DFT results

## Sr8In2Ge (space group C2/m, monoclinic)
r2SCAN meta-GGA results
Sr–Ge nearest-neighbor distance: 3.29 angstrom
Sr–In nearest-neighbor distance: 3.38 angstrom

## TlLa(SeO3)2 (space group C2/c)
r2SCAN meta-GGA results
Se–O nearest-neighbor distance: 1.69 angstrom
La–O nearest-neighbor distance: 2.48 angstrom
Tl–O nearest-neighbor distance: 2.79 angstrom

## AcNpN3 (space group R-3c, rhombohedral)
r2SCAN meta-GGA results
Np–N nearest-neighbor distance: 2.16 angstrom
Ac–N nearest-neighbor distance: 2.68 angstrom

## ScCo2P2 (space group P-3m1, trigonal)
r2SCAN meta-GGA results
Co–P nearest-neighbor distance: 2.17 angstrom
Sc–P nearest-neighbor distance: 2.68 angstrom

## RbAg2CrCl8 (space group P-1, triclinic)
r2SCAN+U+rVV10 results
Cr–Cl nearest-neighbor distance: 2.35 angstrom
Ag–Cl nearest-neighbor distance: 2.45 angstrom
Rb–Cl nearest-neighbor distance: 3.34 angstrom

## TaRh5 (space group Cmmm)
r2SCAN meta-GGA results
Ta–Rh nearest-neighbor distance: 2.68 angstrom
Rh–Rh nearest-neighbor distance: 2.69 angstrom

## C15H8Cl4N2O (space group P-1, triclinic)
r2SCAN+rVV10 results
H–N nearest-neighbor distance: 1.05 angstrom
C–H nearest-neighbor distance: 1.08 angstrom
C–O nearest-neighbor distance: 1.24 angstrom
C–N nearest-neighbor distance: 1.30 angstrom
C–C nearest-neighbor distance: 1.38 angstrom
C–Cl nearest-neighbor distance: 1.72 angstrom

## Er3Ir3Ga8 (space group Immm)
r2SCAN meta-GGA results
Ga–Ga nearest-neighbor distance: 2.51 angstrom
Ir–Ga nearest-neighbor distance: 2.54 angstrom
Er–Ir nearest-neighbor distance: 2.92 angstrom
Er–Ga nearest-neighbor distance: 3.00 angstrom

## C12H22CoN4O6 (space group P-1, triclinic)
r2SCAN+rVV10 results
H–O nearest-neighbor distance: 0.98 angstrom
H–C nearest-neighbor distance: 1.08 angstrom
C–O nearest-neighbor distance: 1.25 angstrom
N–C nearest-neighbor distance: 1.33 angstrom
N–Co nearest-neighbor distance: 2.10 angstrom

## Zn2GaSn (space group I-42d, tetragonal)
r2SCAN meta-GGA results
Zn–Ga nearest-neighbor distance: 2.50 angstrom
Zn–Sn nearest-neighbor distance: 2.71 angstrom

## CaAuZn2Ge (space group I4mm, tetragonal)
r2SCAN meta-GGA results
Au–Ge nearest-neighbor distance: 2.53 angstrom
Zn–Ge nearest-neighbor distance: 2.53 angstrom
Ca–Ge nearest-neighbor distance: 3.19 angstrom

## Bi2FeO(SeO3)2Cl3 (space group P21/m)
r2SCAN+U+rVV10 results
Se–O nearest-neighbor distance: 1.67 angstrom
Fe–O nearest-neighbor distance: 1.98 angstrom
Bi–O nearest-neighbor distance: 2.28 angstrom
Bi–Cl nearest-neighbor distance: 2.63 angstrom

## La2Zn3In3 (space group Pmmm, orthorhombic)
r2SCAN meta-GGA results
Zn–In nearest-neighbor distance: 3.11 angstrom
La–Zn nearest-neighbor distance: 3.20 angstrom

## SrPt2GaSi (space group P4/nmm, tetragonal)
r2SCAN meta-GGA results
Pt–Si nearest-neighbor distance: 2.44 angstrom
Pt–Ga nearest-neighbor distance: 2.55 angstrom
Sr–Ga nearest-neighbor distance: 3.29 angstrom

## CuAgZnGa (space group F-43m, cubic)
r2SCAN meta-GGA results
Ag–Zn nearest-neighbor distance: 2.66 angstrom
Cu–Ga nearest-neighbor distance: 2.66 angstrom
Cu–Zn nearest-neighbor distance: 2.66 angstrom

## Ca5Mg (space group P4/mmm, tetragonal)
r2SCAN meta-GGA results
Ca–Mg nearest-neighbor distance: 3.44 angstrom
Ca–Ca nearest-neighbor distance: 3.87 angstrom

## Ba6RhAgAu2 (space group R3, rhombohedral)
r2SCAN meta-GGA results
Ba–Rh nearest-neighbor distance: 3.07 angstrom
Ba–Au nearest-neighbor distance: 3.28 angstrom
Ba–Ag nearest-neighbor distance: 3.41 angstrom

## MgTi4S8 (space group R-3m)
r2SCAN meta-GGA results
Ti–S nearest-neighbor distance: 2.42 angstrom
Mg–S nearest-neighbor distance: 2.57 angstrom

## NiCoFeF6 (space group P4_2nm, tetragonal)
r2SCAN+U results
Ni–F nearest-neighbor distance: 1.99 angstrom
Co–F nearest-neighbor distance: 2.01 angstrom
Fe–F nearest-neighbor distance: 2.02 angstrom

## C12H17NO3S (space group P-1, triclinic)
r2SCAN+rVV10 results
C–H nearest-neighbor distance: 1.08 angstrom
C–O nearest-neighbor distance: 1.24 angstrom
C–N nearest-neighbor distance: 1.34 angstrom
C–C nearest-neighbor distance: 1.39 angstrom
O–S nearest-neighbor distance: 1.44 angstrom

## Nb6GaSn (space group Amm2, orthorhombic)
r2SCAN meta-GGA results
Nb–Nb nearest-neighbor distance: 2.78 angstrom
Nb–Ga nearest-neighbor distance: 2.79 angstrom
Nb–Sn nearest-neighbor distance: 2.83 angstrom

## Pd4Au4Sn (space group I4/mmm, tetragonal)
r2SCAN meta-GGA results
Pd–Au nearest-neighbor distance: 2.78 angstrom
Pd–Sn nearest-neighbor distance: 2.78 angstrom

## Cs2TlTcCl6 (space group Fm-3m, cubic)
r2SCAN+rVV10 results
Tc–Cl nearest-neighbor distance: 2.40 angstrom
Tl–Cl nearest-neighbor distance: 2.97 angstrom
Cs–Cl nearest-neighbor distance: 3.80 angstrom

## Ba2CrThTe7 (space group Pnma, orthorhombic)
r2SCAN+rVV10 results
Cr–Te nearest-neighbor distance: 2.77 angstrom
Te–Te nearest-neighbor distance: 3.10 angstrom
Th–Te nearest-neighbor distance: 3.17 angstrom
Ba–Te nearest-neighbor distance: 3.56 angstrom